Simulation summary

GGA-PBEsol gives the (100) surface of SnGe2 (space group C2/m) (H-terminated 6.3 Å slab) a CBM depth below vacuum of 3.9 eV. r²SCAN predicts that a two-dimensional (2D) nanosheet of ScSe2 (space group P-1) (2L) has a CBM depth below vacuum of 4.6 eV. BEEF-vdW predicts that the (010) surface of HgZn3Te4 (space group Cm) (8.7 Å film) has a CBM depth below vacuum of 4.0 eV. TASK gives the (100) surface of strontium molybdate (space group Cmcm) (7.6 Å thick) a CBM depth below vacuum of 2.5 eV. LDA gives the (11-20) surface of NaLuSe2 (space group R-3m) (4.0 Å thick) a CBM depth below vacuum of 3.4 eV. LDA predicts that the (001) surface of BiGaO3 (space group Pnma) (10.8 Å thick) (remark: doubtful: the cells may differ in a second way, such as a distortion that only some of them made, so their differences needn't come from the stated change) has a CBM depth below vacuum of 2.5 eV. r²SCAN predicts that the (100) surface of germanium disulfide (space group Fdd2) (9.2 Å thick) has a CBM depth below vacuum of 4.0 eV. r²SCAN predicts that the (10-10) surface of magnesium nitride (space group P6_3/mmc) (12.0 Å thick) has a CBM depth below vacuum of 2.8 eV. GGA-PBEsol predicts that a (100) slab of Fr2SnI4 (approximately 9 Å thick, indexed in the ordered unit cell, with Cl on the outermost I sites) has a CBM depth below vacuum of 3.2 eV. TASK predicts that the (100) surface of Ga2AlSb3 (space group Cmc2_1) (19.4 Å thick) has a CBM depth below vacuum of 3.3 eV. BLYP predicts that the (100) surface of Cs2AuBr7 (space group I4/mmm) (8.0 Å thick) has a CBM depth below vacuum of 4.6 eV. LDA gives a two-dimensional (2D) nanosheet of GaSe2 (space group P-1) (4L) a CBM depth below vacuum of 4.5 eV.